α′-tetraphosphorus triselenide, Si dopant on a P site
functional: the study of a defect (r2SCAN+rVV10, against HSE06's band edges)
energy of formation of the defect with the Fermi energy at the gap centre, in the growth limit that favours it: 2.04 eV

Sr3Al2P4 (space group C2/c), V on Al's site
functional: the study of a defect (r2SCAN, against HSE06's band edges)
energy of formation of the defect with the Fermi energy at the gap centre, in the growth limit that favours it: 0.70 eV

CaSnTe2 (space group #227), interstitial H
functional: the study of a defect (r2SCAN+rVV10, against HSE06's band edges)
energy of formation of the defect with the Fermi energy at the gap centre, in the growth limit that favours it: 1.68 eV

CaMgSn2N4 (space group #166), Al dopant on a Sn site
functional: the study of a defect (r2SCAN+rVV10, against HSE06's band edges, with one trapped carrier's self-interaction removed)
energy of formation of the defect with the Fermi energy at the gap centre, in the growth limit that favours it: 1.14 eV

Cu2BeGeSe4 (space group I-4), interstitial H
functional: the study of a defect (r2SCAN+rVV10, against HSE06's band edges)
energy of formation of the defect with the Fermi energy at the gap centre, in the growth limit that favours it: 1.95 eV

Mg4Zn2As3N9 (space group #36), Mg vacancy
functional: the study of a defect (r2SCAN, against HSE06's band edges, with one trapped carrier's self-interaction removed)
energy of formation of the defect with the Fermi energy at the gap centre, in the growth limit that favours it: 4.15 eV

TeS (space group #152), interstitial H
functional: the study of a defect (r2SCAN+rVV10, against HSE06's band edges)
energy of formation of the defect with the Fermi energy at the gap centre, in the growth limit that favours it: 1.41 eV

SrCa2SbI3 (space group #123), Te dopant on an I site
functional: the study of a defect (r2SCAN, against HSE06's band edges)
energy of formation of the defect with the Fermi energy at the gap centre, in the growth limit that favours it: 0.27 eV